| Formula | Method | Remark | Result |
|---|---|---|---|
| Rh incorporated at one Si lattice site lying 2.1 Å under the mixed Ru/Si termination of CsCl-type RuSi(110) | r2SCAN+rVV10 on rescaled rev-vdW-DF2 geometries | the same calculation in rev-vdW-DF2 missed its lab check on pure metals | E_f(Rh_Si) with respect to solid Rh and Si 2.12 eV; E_seg (vs. equivalent site 4.2 Å deep, negative when this site is preferred) -0.20 eV |
| Nb_Ta in TaSi2(10-12) (Si-terminated, site depth 3.3 Å) | r2SCAN+rVV10 on rescaled rev-vdW-DF2 geometries | the same calculation in rev-vdW-DF2 missed its lab check on pure metals | E_f(Nb_Ta) with respect to solid Nb and Ta -0.22 eV; E_seg (vs. equivalent site 4.2 Å deep, negative when this site is preferred) 0.01 eV |